| formula | symmetry | case | theory | remark | result |
|---|---|---|---|---|---|
| Mg3IrAu2 | P4/mmm | (110) surface, 4.4 Å film | PET-OMat-S (machine-learned potential) | - | surface energy γ 1.0 J m-2 |
| CoPtNi3 | #160 | - | PBEsol | - | volume per atom 12 Å^3/atom |
| Ir4CoAl5 | #123 | - | HSE06 | - | density of states N(E) averaged over approximately E_F ± 0.2 eV 0.153 states/eV per atom; spin polarization near E_F 38.53 %; highest spin magnetic moment among all atomic sites 1.261 μB |
| TiMo11 | #65 | (010) face, 19.9 Å thin film | r²SCAN | - | surface energy γ 3.0 J m-2 |
| NbTi3O8 | #71 | neutral Ti vacancy (site 2 of 2), 36-atom simulation cell, with respect to the elemental phases | r²SCAN | - | defect formation energy 7.1 eV |
| Zr3PtNi2Zn3 | #189 | (10-10) face, 6.0 Å thin film | r2SCAN+rVV10 | - | surface energy γ 2.5 J m-2 |
| copper metasilicate (CuSiO3) | #51 | Fe-for-Cu substitution, 1/8 substitution | r2SCAN+rVV10 | not the ground state | energy of substitution -0.8 eV |
| Ta2CoAl3 | #194 | (10-10) face, 4.4 Å thin film | r²SCAN | - | density of states N(E) averaged over approximately E_F ± 0.2 eV 0.655 states/eV per atom; spin polarization near E_F -8.60 %; highest spin magnetic moment among all atomic sites 1.081 μB |
| K2FeGeTe4 | #121 | - | PBEsol+SOC | - | highest spin magnetic moment among all atomic sites 3.228 μB; largest single-atom μ_orb (magnitude) 0.096 μB |
| YHBrI | #186 | - | r2SCAN+D3(BJ) | - | directionally averaged hole effective mass (harmonic mean) 0.930 m₀ |
| Sr2Au2Bi | - | (110) film, about 14 Å thick (on the ordered crystal's own axes) | HSE06 | - | density of states N(E) averaged over approximately E_F ± 0.2 eV 0.250 states/eV per atom |
| HgZn4S2Te3 | Cm | (010) surface, 4.1 Å film | HSE06 | - | computed lowest direct bandgap 3.109 eV |
| AgCd2GaS4 | #121 | (100) face, 11.5 Å thin film | HSE06 | - | mean nearest-neighbour distance 2.350 Å; distance between the top and bottom atomic planes of the slab 11.84 Å; separation of the closest pair of atoms 2.212 Å |
| Y3CuAg2 | P4/mmm | - | PET-OMAD-S (machine-learned potential) | - | volume per atom 22 Å^3/atom |
| diniobium carbide (Nb2C) | #164 | Si-for-C substitution, 1/9 substitution | r²SCAN | - | unit-cell edge length a 3.173 Å; c 5.002 Å; mean dopant-site bond length (CN = 6) 2.371 Å; atomic volume change ΔΩ/Ω_0 3.041 % |
| Au6Cu5In | #10 | (001) face, 13.3 Å thin film | PBEsol | - | computed E_g 0.0 eV |
| Nb2W2S7Te | #156 | Sc-for-W substitution (site 2 of 2), 1/6 substitution | HSE06+D3(BJ) | doubtful: the cells may differ in a second way, such as a distortion that only some of them made, so their differences needn't come from the stated change | energy of substitution -0.7 eV |
| Nb4AlC2P | #187 | - | SevenNet-0 (machine-learned potential) | - | volume per atom 14 Å^3/atom |
| Zr6MnSn2 | #189 | - | PBEsol | - | density of states N(E) averaged over approximately E_F ± 0.4 eV 1.019 states/eV per atom |
| ZrAg5 | #12 | Cu-for-Ag substitution (next to 12 Ag), 1/30 substitution | PBEsol | - | energy of substitution 0.4 eV |
| BaPd4Bi2 | #136 | Sb-for-Bi substitution, 1/8 substitution | HSE12s | - | density of states N(E) averaged over approximately E_F ± 0.4 eV 0.419 states/eV per atom |
| Fr2TaOCl5 | #107 | (100) face, 10.6 Å thin film | HISS | - | ionization potential (IP) 8.1 eV |
| InBiO4 | #65 | - | HSE06 | doubtful: it includes the strain energy of another functional's geometry | formation energy -1.1 eV atom⁻¹ |
| NdIrP | I41md | - | N12 | - | volume per atom 19 Å^3/atom |
| Ca2Rh3As | R-3m | neutral Rh vacancy, 24-atom cell, from the pure elements | PET-MAD-S 1.6 (machine-learned potential) | - | defect formation energy 1.2 eV |
| MgNiO3 | #62 | (100) face, 5.1 Å thin film | PBEsol | - | ionization potential (IP) 6.0 eV |
| CaCo2Si2N | I4/mmm | P substituting for N, 1 in 5 | r²SCAN | - | energy of substitution 2.5 eV |
| ZrW2 | #194 | - | PBEsol | - | C33 347.5 GPa; C44 68.97 GPa; Voigt-Reuss-Hill Poisson ratio ν_VRH 0.333; longitudinal sound speed in the polycrystalline material 4.921 km s⁻¹; S-wave velocity of the polycrystalline material 2.464 km s⁻¹; θ_D from elastic constants 313.0 K |
| ScTiCo2 | P4/mmm | (110) surface, 6.3 Å film | rMS-RPBEl | doubtful | density of states N(E) averaged over approximately E_F ± 0.2 eV 0.852 states/eV per atom; spin polarization near E_F -22.48 %; highest spin magnetic moment among all atomic sites 1.146 μB |
| GeSeS | #7 | - | rev-vdW-DF2 | - | volume per atom 26 Å^3/atom |
| ordered Ta0.6Nb0.4W | #10 | (110) face, 9.5 Å thin film | r²SCAN | - | surface energy γ 3.4 J m-2 |
| Hf3Al2 | - | (100) film, about 11 Å thick, with In for the outermost Al | r²SCAN | - | electron work function 3.9 eV |